[DFT (PBEsol)] Ca₃Ga₈ (Immm), (001) biaxial strain, ε = +2%: N(E) within ~0.4 eV of EF = 0.359 states/eV per atom, energy difference ΔE with respect to the unstrained lattice = 5.563 meV atom⁻¹, average of the two in-plane principal stresses (tension taken as positive) = 1.857 GPa
[DFT (PBE)] TiNbRu₄RhAl₃ (Amm2): mean atomic volume = 14.5 Å3/atom
[DFT (PBEsol)] ordered Si₀.₅Ge₀.₅ (P6₃/mmc), under uniaxial strain of +1.2% in the [112̄0] direction: computed direct band gap = 0.490 eV
[PBE+D3(BJ)] SnPtS₂Se₂ (P3m1): E_f = -0.40 eV atom⁻¹